Formula & Symmetry & Functional & Remark & Enthalpy of mixing ΔH$_{mix}$ from the Immm end members Pd$_{3}$Cd$_{4}$ and Ni$_{3}$Cd$_{4}$ [meV per atom] \\
\hline
Ni$_{2}$PdCd$_{4}$ & I4/mmm & SOGGA & doubtful: the cell and its end members may not have kept one structure & 4.393 \\